Computed values

With HSE06, we obtain for a tantalum–scandium defect pair (Ta_Hf–Sc_Hf) in monoclinic hafnium oxide (space group No. 14) (charge +1, spin 1/2, about C1 symmetry, nucleus: Ta with 7 O at 1.94 to 2.23 Å, part of the defect, 5.35 Å from the atom with the most spin) an atomic spin population (Voronoi partitioning) of 0.000 electrons.
Calculations on a nickel substitutional on silicon (Ni_Si) in 3C-silicon carbide (3C polytype, charge 0, spin 1, about Cs symmetry, nucleus: C with 4 Si at 1.88 to 1.89 Å, 4.76 Å from the atom with the most spin, mean of 4 alike) with r2SCAN on HSE06 geometries yield an atomic spin population (Voronoi partitioning) of 0.024 electrons.
Calculations on a lithium–platinum defect pair (Liᵢ–Pt_Si) in diamond cubic silicon (space group No. 227) (charge -1, spin 1, about Cs symmetry, nucleus: Si with 4 Si at 2.35 to 2.36 Å, 3.82 Å from the atom with the most spin, mean of 2 alike) with DD-PBE0 on HSE06 geometries (remark: the ground state is unsure; sensitive to the k-mesh) yield an atomic spin population (Voronoi partitioning) of 0.040 electrons.
With DD-PBE0 on HSE06 geometries, we obtain for a vacancy–tantalum defect pair (V_O–Ta_Hf) in ordered Hf₀.₅Zr₀.₅O₂ (space group No. 7) (polar orthorhombic phase, Hf and Zr in alternate (001) planes, charge -2, spin 1/2, on the O site with 1 Hf and 2 Zr at a mean 2.11 Å, about C1 symmetry, nucleus: Zr with 6 O at 2.03 to 2.31 Å, 3.06 Å from the atom with the most spin) an atomic spin population (Voronoi partitioning) of 0.077 electrons.